Simulation summary

| Crystal | Space group | Method | Remark | ΔH_mix relative to ScRuP (P6̄2m) and ZrRuP (P6̄2m) [meV/atom] |
|---|---|---|---|---|
| ZrSc2Ru3P3 | Amm2 | LDA | doubtful: the cell and its end members may not have kept one structure | 5.257 |